DFT results

Task: estimate the SG4 result for a Ni atom occupying a Pt lattice site (11-fold site) in hexagonal diplatinum silicide (16.7% Ni).
Answer: density of states within about 0.4 eV of the Fermi level 0.286 states/eV per atom

Q: What does HSE06 hybrid DFT give for K substituting for Ba (site 2 of 2) in Ba6NO3F2 (space group C2/m) (1 in 18)?
A: The density of states within about 0.4 eV of the Fermi level is 0.151 states/eV per atom.

Task: estimate the GGA-PBEsol result for rhombohedral CoAg3Cu4 (space group R3m).
Answer: density of states within about 0.4 eV of the Fermi level 0.503 states/eV per atom, spin polarisation near the Fermi level -40.44 % and largest spin moment on one atom 1.647 μB

Q: What does HSE03 give for a neutral vacancy on the Al sublattice (12-fold site) in monoclinic Mo3Co2PtAl2 (space group Pm) (32-atom cell)?
A: The density of states within about 0.4 eV of the Fermi level is 0.442 states/eV per atom, the spin polarisation near the Fermi level is 2.30 %, the net spin moment of the cell is 16.47 μB and the largest spin moment on one atom is 2.144 μB.

Task: estimate the GGA-PBEsol result for hexagonal VMoN2 (space group P-6m2).
Answer: density of states within about 0.4 eV of the Fermi level 0.443 states/eV per atom

Q: What does r2SCAN+rVV10 give for a neutral V-on-Sc antisite in ScV3B8 (space group P6/mmm) (48-atom cell)?
A: The density of states within about 0.4 eV of the Fermi level is 0.349 states/eV per atom.

Task: estimate the r2SCAN+rVV10 result for a Pd atom occupying a Ni lattice site in orthorhombic NbFeIrNi (space group Pmmm) (1 in 8).
Answer: density of states within about 0.4 eV of the Fermi level 0.469 states/eV per atom, spin polarisation near the Fermi level -42.81 %, net spin moment of the cell 14.74 μB and largest spin moment on one atom 2.561 μB

Task: estimate the r2SCAN-L result for a Ta atom occupying a Sc lattice site in tetragonal ScHfIr2 (space group P4/mmm) (1 in 8) (remark: doubtful).
Answer: density of states within about 0.4 eV of the Fermi level 0.663 states/eV per atom